Calculated properties

Task: estimate the ωB97M-V//ωB97X-D3(BJ) result for the gas-phase dissociation AlCl(OEt)⁻ → Al(OEt) + Cl⁻ (remark: not checked against measurements).
Answer: dissociation energy at 0 K 1.31 eV

Q: What does ωB97M-V//ωB97X-D3(BJ) give for the gas-phase dissociation ZnH(NHtBu)⁺ → ZnH⁺ + NHtBu (remark: not checked against measurements)?
A: The dissociation energy at 0 K is 3.34 eV.

Q: What does ωB97M-V//ωB97X-D3(BJ) give for the gas-phase dissociation CF2Br⁺ → CFBr + F⁺ (remark: not checked against measurements)?
A: The dissociation energy at 0 K is 13.15 eV.

Q: What does ωB97M-V//ωB97X-D3(BJ) give for the gas-phase dissociation InHMeCl⁻ → InMeCl + H⁻ (remark: not checked against measurements)?
A: The dissociation energy at 0 K is 3.09 eV.

Q: What does ωB97M-V//ωB97X-D3(BJ) give for the gas-phase dissociation ZrCl(OMe)⁺ → Zr(OMe)⁺ + Cl (remark: not checked against measurements)?
A: The dissociation energy at 0 K is 4.69 eV.

Task: estimate the ωB97M-V//ωB97X-D3(BJ) result for the gas-phase dissociation AlHF⁻ → AlF + H⁻ (remark: not checked against measurements).
Answer: dissociation energy at 0 K 1.83 eV

Task: estimate the ωB97M-V//ωB97X-D3(BJ) result for the gas-phase dissociation SnMe(OH)3⁻ → SnMe(OH)2 + OH⁻ (remark: not checked against measurements).
Answer: dissociation energy at 0 K 2.65 eV

Task: estimate the ωB97M-V//ωB97X-D3(BJ) result for loss of Cl⁺ from gas-phase SeO2Cl2⁺ leaving neutral SeO2Cl (remark: not checked against measurements).
Answer: dissociation energy at 0 K 3.54 eV

Q: What does ωB97M-V//ωB97X-D3(BJ) give for the gas-phase dissociation Pt(CO)2(OH2)⁺ → Pt(CO)2⁺ + H2O (remark: not checked against measurements; a structure keeps a stray imaginary mode)?
A: The dissociation energy at 0 K is 1.05 eV.

Task: estimate the ωB97M-V//ωB97X-D3(BJ) result for the gas-phase dissociation GaCl3(NHMe2)⁻ → GaCl2(NHMe2)⁻ + Cl (remark: not checked against measurements).
Answer: dissociation energy at 0 K 2.80 eV

Task: estimate the ωB97M-V//ωB97X-D3(BJ) result for H loss from SiH2I⁺ to give SiHI⁺ in the gas phase (remark: not checked against measurements).
Answer: dissociation energy at 0 K 3.63 eV

Q: What does ωB97M-V//ωB97X-D3(BJ) give for the gas-phase dissociation Ni(CO)(PF3)⁺ → Ni(PF3) + CO⁺ (remark: not checked against measurements; the double hybrid and the other functionals disagree)?
A: The dissociation energy at 0 K is 8.70 eV.